Computed values

Q: What does DD-PBE0 on HSE06 geometries give for Cu on Si's site in Si2N2O in Cmc21 (charge +1, spin 2, about C1 symmetry, nucleus: N with 2 Si at 1.74 to 1.75 Å and 1 Cu at 1.88 Å, 1.88 Å from the atom with the most spin)?
A: The ¹⁴N isotropic hyperfine coupling constant is 12.4 MHz, the ¹⁴N anisotropic hyperfine constant b (A∥ = a + 2b) is 7.99 MHz, the quadrupolar coupling constant CQ for nitrogen-14 is 3.89 MHz and the local spin population from Voronoi analysis is 0.786 electrons.

Q: What does DD-PBE0 give for H_i in amorphous In₂O₃ (180-atom supercell, sample 1, EF at the CBM, referenced to ½H₂) (remark: a learned potential made the glass; not checked against measurements; includes a lasting rearrangement of the glass)?
A: The E_form at the most stable site (OH beside 2 trapped e⁻, q = -1) is 0.22 eV.

Q: What does a collision-limit estimate on ωB97M-V//PBE0-D3(BJ) give for the gas-phase reaction AlCl(OiPr)2 → AlCl(OiPr) + OiPr (remark: not checked against measurements)?
A: The log10 k∞ (s⁻¹), upper bound, 200 °C is -33.4, the log10 k∞ (s⁻¹), upper bound, 300 °C is -24.0 and the log10 k∞ (s⁻¹), upper bound, 400 °C is -17.4.

Q: What does DFT-r2SCAN give for interstitial O next to interstitial O in α-quartz SiO2 in P3221 (charge -2, C1 symmetry, atom: one of the defect's two O, with 1 O and 1 Si as neighbours) (remark: further local modes may be missing)?
A: The Einstein wavenumber ν̃_E in the stiffest direction with the remaining atoms held fixed is 719 1/cm, the second-highest vibrational wavenumber from the single-atom partial Hessian (all other atoms frozen) is 585 1/cm and the Einstein-oscillator wavenumber ν̃_E for one atom vibrating along its axis of smallest force constant in an otherwise rigid lattice is 355 1/cm.

Q: What does r²SCAN+rVV10 give for polar orthorhombic (Pca21) Hf₀.₅Zr₀.₅O₂ with Nb on 12.5% of the cation sites and N on 6.25% of the anion sites (zero stress, one Hf₁₄Zr₁₄Nb₄O₆₀N₄ special quasirandom structure (SQS))?
A: The average clamped static dielectric constant is 25.5, the ε11^S (static, a = long axis) is 21.9, the κ along b (static, fixed strain) is 27.1 and the static dielectric constant parallel to the polarization axis c at constant strain is 27.5.

Task: estimate the harmonic transition-state theory on r²SCAN+rVV10//rev-vdW-DF2 result for the reaction RuO(EtCp)* → Ru(EtCp)* + O* on Ru(10-11) (remark: the same calculation in rev-vdW-DF2 missed its lab check on barriers).
Answer: log10 of the forward rate constant in s⁻¹ at 200 °C 10.6, log10 of the forward rate constant in s⁻¹ at 300 °C 11.0, log10 of the forward rate constant in s⁻¹ at 400 °C 11.3 and 300 °C reverse rate constant per site at unit coverages, log10(k/s⁻¹) 6.1

Task: estimate the DFT (LDA) result for wurtzite Al0.75Sc0.25N with Gd on 12.5% of the cation sites (stress-free, one quasi-random Al30Sc12Gd6N48 cell, uniform polarization reversal through the layered hexagonal structure) (remark: the same calculation in r2SCAN+rVV10 missed its lab check; real films switch at far lower fields).
Answer: theoretical intrinsic coercivity from the steepest slope of the polarization-reversal path, forward 12.4 MV/cm and intrinsic Ec from the steepest slope of the path (backward) 12.8 MV/cm

Q: What does rev-vdW-DF2 give for NH₂ adsorbate on the clean (111) surface of platinum (intact molecule, surface coverage 0.94 nm^-2) (remark: the same calculation in r2SCAN+rVV10 missed its lab check)?
A: The adsorption energy E_ads (negative = exothermic) is -2.73 eV.